[r2SCAN] (110)-oriented L21 AlCo2Fe surface: adsorption energy of H2O by r2SCAN = -0.41 eV, adsorption energy of NH3 by r2SCAN = -0.75 eV, adsorption energy of H2O less that of NH3 by r2SCAN = 0.34 eV
[r2SCAN] MgAg6Al (space group P4/mmm), (201) surface: adsorption energy of H2O by r2SCAN = -0.71 eV, adsorption energy of NH3 by r2SCAN = -0.91 eV, adsorption energy of H2O less that of NH3 by r2SCAN = 0.207 eV
[r2SCAN] FeCoSi2 (space group P21), (10-1) surface, slab: large: adsorption energy of H2O by r2SCAN = -0.29 eV, adsorption energy of NH3 by r2SCAN = -0.72 eV, adsorption energy of H2O less that of NH3 by r2SCAN = 0.428 eV
[r2SCAN] Ag7Ga (space group P4/mmm), (201) surface, slab: large: adsorption energy of H2O by r2SCAN = -0.22 eV, adsorption energy of NH3 by r2SCAN = -0.44 eV, adsorption energy of H2O less that of NH3 by r2SCAN = 0.215 eV
[r2SCAN] (311)-oriented BNbRu surface (space group Pmma, orthorhombic): adsorption energy of H2O by r2SCAN = -1.08 eV, adsorption energy of NH3 by r2SCAN = -1.46 eV, adsorption energy of H2O less that of NH3 by r2SCAN = 0.375 eV
[r2SCAN] (100)-oriented L12 Rh3Ta surface, slab: large: adsorption energy of H2O by r2SCAN = -0.91 eV, adsorption energy of NH3 by r2SCAN = -1.26 eV, adsorption energy of H2O less that of NH3 by r2SCAN = 0.349 eV
[r2SCAN] (114)-oriented Ni3Pt4Sc surface (space group I4/mmm, tetragonal), slab: large: adsorption energy of H2O by r2SCAN = -1.02 eV, adsorption energy of NH3 by r2SCAN = -1.24 eV, adsorption energy of H2O less that of NH3 by r2SCAN = 0.22 eV
[r2SCAN] B20 cobalt monosilicide, slab: large (remark: −0.26 eV on another face): adsorption energy of H2O by r2SCAN = -0.71 eV
[r2SCAN] Ru4ZnP2 (space group I4/mmm), (110) surface, slab: large: adsorption energy of H2O by r2SCAN = -0.49 eV, adsorption energy of NH3 by r2SCAN = -0.96 eV, adsorption energy of H2O less that of NH3 by r2SCAN = 0.471 eV
[r2SCAN] (01-12)-oriented dinickel trioxide surface (space group R-3c, rhombohedral): adsorption energy of H2O by r2SCAN = -0.95 eV, adsorption energy of NH3 by r2SCAN = -1.25 eV, adsorption energy of H2O less that of NH3 by r2SCAN = 0.304 eV
[r2SCAN] NbCu3 (space group Pmmn): adsorption energy of H2O by r2SCAN = -0.72 eV, adsorption energy of NH3 by r2SCAN = -1.04 eV, adsorption energy of H2O less that of NH3 by r2SCAN = 0.326 eV
[r2SCAN] Ni2GeSi (space group P21/m): adsorption energy of H2O by r2SCAN = -0.50 eV, adsorption energy of NH3 by r2SCAN = -0.84 eV, adsorption energy of H2O less that of NH3 by r2SCAN = 0.336 eV